| crystal | symmetry | system | functional | remark | E_vac − E_VBM [eV] |
|---|---|---|---|---|---|
| Pb3SnSe3Te | P4mm | (110) surface, 6.3 Å film | HISS | - | 4.26 |
| InSbGeTe4 | R3m | two-dimensional crystal, 1 layer | rev-vdW-DF2 | doubtful | 4.99 |
| Sr4BiTe2Br | I4/mmm | (100) surface, 16.4 Å film | HSE06 | - | 3.91 |
| Sb4SSeTe4 | Cm | sheet, 2 layers | r²SCAN+D3(BJ) | doubtful | 4.46 |
| HfZrS2Se2 | - | two-dimensional crystal | r²SCAN | doubtful | 6.16 |
| Rb2PdH4 | I4/mmm | (100) surface, 15.0 Å film | SOGGA | - | 4.50 |
| Cu2SiS3 | Fdd2 | (010) surface, 16.5 Å film | HSE12s | - | 6.15 |
| GaAlP2 | C2/m | (100) surface, 19.3 Å film | r²SCAN+D4 | - | 4.87 |
| In4Se3S | Pm | two-dimensional crystal, 2 layers | LDA | doubtful | 5.75 |
| NaBa2RuO6 | Fm-3m | (110) surface, 5.8 Å film | HSE06 | - | 5.59 |
| Ba7Sb4O | C2/m | (001) surface, 9.7 Å film | HLE16 | - | 3.18 |
| Mg2Nb2O7 | C2/m | (110) surface, 15.5 Å film | HSE06 | - | 8.32 |
| Y2SSeH2 | P-3m1 | (11-20) surface, 7.5 Å film | r²SCAN | - | 5.35 |
| Zn4S3Te | R3m | (11-20) surface, 9.8 Å film | HSE12s+SOC | - | 5.73 |
| Y2NiGe | P21/m | (010) surface, 4.1 Å film | HISS | doubtful: this k-mesh is coarse for a metal | 3.02 |
| Sc4GeO8 | C2/m | (100) surface, 15.1 Å film | PBEsol | - | 7.89 |